{"formula": "α-gallium mononitride", "case": "Be_Ga–Fe_Ga center, charge -1, spin 5/2, about C1 symmetry, nucleus: Ga with 4 N at 1.93 to 1.97 Å, 3.12 Å from the atom with the most spin, mean of 2 alike", "xc": "r2SCAN on HSE06 geometries", "remark": "the isotropic part lacks core polarization; in a test radical the isotropic part was over 25% off the all-electron value", "isotropic ⁶⁹Ga hyperfine coupling a [MHz]": 10.6, "axial ⁶⁹Ga hyperfine coupling b (A∥ = a + 2b) [MHz]": 1.15}